Computed values

formula & space group & system & functional & remark & surface energy [J/m2] \\
\hline
Zr8Ru2N5 (001) & P4/mmm & - & DFT-r2SCAN & - & 1.52 \\
Sr2Ga2O5 (11-1) & P21/c & - & DFT-r2SCAN & - & 0.89 \\
MgGeP2 (116) & I-42d & - & r2SCAN+rVV10 & - & 1.01 \\
Co3NiPd2 (11-2) & Pm & - & DFT-r2SCAN & - & 1.99 \\
MgMo2Si2 (301) & P4/mbm & - & DFT-r2SCAN & - & 2.31 \\
RbNiVO4 (0001) & R-3 & - & r2SCAN+U & - & 0.14 \\
Bi5Ti2Ta15Nb2O54 & P1 & (001) surface & DFT-r2SCAN & may be polar & 1.12 \\
Tb2Fe2NiSi5 (101) & Ibam & - & DFT-r2SCAN & - & 1.43 \\
MoC & Immm & (001) surface & DFT-PBEsol & - & 2.43 \\
Hf3W5Se10Cl6F6 (320) & Amm2 & - & r2SCAN+rVV10 & perhaps lowered by a distortion & 0.46 \\
Bi8In3IrTa3SbO28 (01-1) & P1 & - & DFT-r2SCAN & - & 0.84 \\
Ba5Nb2O9(O2) & Cmcm & (001) slab & DFT-r2SCAN & may be polar & 1.09 \\
LaThNiN (130) & Cmcm & no spin & DFT (LDA) & perhaps lowered by a distortion & 1.36 \\
MnAl (001) & Pmma & - & DFT-r2SCAN & - & 1.63 \\
HfNiAl (112) & Imma & no spin & DFT-r2SCAN & - & 2.25 \\
Tl2ThTe3 & P21/m & (001) surface & r2SCAN+rVV10 & - & 0.23 \\
Li3Sb(OH)6Cl2 (0001) & P63mc & - & r2SCAN+rVV10 & - & 0.29 \\
Sc2ZrTaReOs3 & Pmm2 & (111) surface & DFT-r2SCAN & - & 2.75 \\
SrSO4 (100) & I41/amd & - & DFT-r2SCAN & - & 0.35 \\
Zr2W7Cu3 (001) & P4/mmm & - & DFT-r2SCAN & - & 1.67 \\
LiCr4N5 & I4/m & (100) surface & DFT-r2SCAN & - & 1.59 \\
Cu2PoO4 (100) & I41/a & - & r2SCAN+U+rVV10 & - & 1.52 \\
Sr4La3Ge13 (010) & Cmcm & - & DFT-r2SCAN & - & 0.39 \\
CsLiCu2Si4O12 (001) & C2/m & - & r2SCAN+U & - & 0.28 \\
Ca3O(CO4) & I4/mcm & (213) surface & DFT-r2SCAN & may be polar & 1.08 \\
Zn4Po3Se (102) & I-42m & - & DFT-r2SCAN & - & 0.26 \\
Be2InSi2N5 (201) & C2 & - & DFT-r2SCAN & - & 2.24 \\
NiPtAl2 (211) & Fm-3m & no spin & DFT-r2SCAN & - & 1.72 \\
BaTi10Ga26O5 (001) & I4/mmm & - & DFT-r2SCAN & - & 0.48 \\
Ca3AsN & Pnma & (100) surface & r2SCAN+rVV10 & - & 1.01 \\
Zr4W3Mo3Re2 (21-30) & P-6m2 & - & DFT-r2SCAN & - & 2.98 \\
MgCdAs4 & P21/c & (001) surface & DFT-r2SCAN & perhaps lowered by a distortion & 0.47 \\